HSE06 gives Cs5AsSe4Cl2 (space group Amm2) a calculated direct gap E_g^dir of 2.46 eV and a calculated SOC-corrected band gap of 2.44 eV.